Calculated properties

* F interstitial in amorphous In-Ga-Zn-O (In:Ga:Zn = 3:2:1), at a site where it rests at charge -1 as a fluoride ion, with F bonded to Zn at 2.00 Å, In at 2.26 Å, Zn at 2.40 Å, Fermi level at the conduction band minimum, against ½F2: HSE06 (relaxed in HSE06) (remark: a learned potential made the glass; not checked against measurements; one site in one model) E_form, charge state -1 -3.08 eV